Computed values

clean m-HfO2(-111), surface Hf atom (bonded to 6 O, and to O of the adsorbate; 1.1 Å below the adsorbate-free surface's top heavy atom; one of 3 alike) beside intact adsorbed W(CO)6, adsorbed at an areal density of 0.76/nm²; r2SCAN on r2SCAN+rVV10 geometries; Bader effective charge of hafnium in the ground state: 2.66 e; Bader charge on Hf in the core-hole state, including the charge of the hole: 2.80 e; range (max − min) of Hf 4f7/2 shifts over like atoms in the initial-state approximation: 0.18 eV